| Compound | Space group | System | Theory | Result |
|---|---|---|---|---|
| GdY$_3$Cu$_2$O$_8$ | Amm2 | uniaxially strained by -2% along [010] | DFT (PBEsol) | lattice constant a 5.443 Å; unit cell dimension b 5.309 Å; cell length c 11.66 Å; mass density 6.692 g/cm3; mean nearest-neighbour distance 2.084 Å; smallest first-neighbour distance of oxygen 1.900 Å |
| Ni$_{10}$SnSiSe$_4$ | Cmmm | - | r2SCAN+rVV10 | lattice constant a 5.122 Å; unit cell dimension b 17.83 Å; cell length c 5.123 Å; mass density 7.450 g/cm3; mean nearest-neighbour distance 2.368 Å; smallest first-neighbour distance of nickel 2.319 Å |